MgO, Ti-N pair (Ti_Mg–N_O), C_4v-symmetric defect with net charge +1 by r²SCAN => d(N–Ti) at the defect 1.808 angstrom, total spin moment m_spin 0 μ_B